Computed values

Ga6Te3Se2S, two-dimensional (2D) nanosheet | PBE0 (remark: doubtful) | ionization potential 6.3 eV